According to r²SCAN, Ca₄In₂N [I4₁/amd] has a highest phonon energy ħω_max of 53 meV.
According to r2SCAN+U and HSE06, cubic FeF₃ [Pm-3m] has a frequency of the highest polar LO mode of 685 1/cm.